an O vacancy with added N near the interface of amorphous Al2O3 on bixbyite In2O3(001), 5.2 Å into the amorphous Al2O3 from interface 1
functional: TASK
remark: one site in one model; a metastable level in HSE06; includes a wider rearrangement of the stack; the same calculation in HSE06 missed its lab check
(+2/+1) charge-transition level measured from the valence-band top of bixbyite In2O3: 2.50 eV
(+1/0) charge-transition level measured from the valence-band top of bixbyite In2O3: 0.89 eV